According to AM05, B6N3AsP2 (P31m, No. 157) (remark: doubtful: it includes the strain energy of another functional's geometry) has a ΔH_mix relative to B2NP (P3m1) and B2NAs (P3m1) of -0.723 meV atom⁻¹.